Crystal; Space group; System; Functional; Remark; Isotropic component of the ¹⁷⁷Hf hyperfine tensor [MHz]; Axial part (A∥ − A_iso)/2 of the ¹⁷⁷Hf hyperfine tensor [MHz]
monoclinic HfO2; P21/c; Rh_Hf, charge +1, spin 1, about C1 symmetry, nucleus: Hf with 7 O at 2.02 to 2.30 Å, 3.45 Å from the atom with the most spin; DD-PBE0 on HSE06 geometries; "hardly checked against measurements for such a metal; the isotropic part lacks core polarization"; 4.26; 0.58